Computed values

Formula & Case & Method & Remark & Log10 of the rate constant of the reaction from the adsorbed state in s⁻¹ (250 °C) \\
\hline
amorphous SiO2 film surface with an areal OH density of 4.1/nm² & reaction O-[C4H12NSi]* + HfCp(NMe2)3 → O-Hf(C5H5)(NMe2)2* + [C4H12NSi]NMe2 (HfCp(NMe2)3 = (cyclopentadienyl)tris(dimethylamido)hafnium) at a full inhibitor layer of bis(dimethylamino)dimethylsilane (bound by SiMe2(NMe2)2 + H* → SiC4H12N* + C2H7N; 2.1 per nm²), less one molecule per cell,, 1.45 nm² surface unit cell, gas-phase pressure of 10 Pa & transition-state theory on HSE06-D3(BJ)//r2SCAN+rVV10 & not checked against measurements; one patch of a glass that a learned potential made; the reference layer relaxed to a lower form; the slab has a lower form; with estimated vibrations & -9.7 \\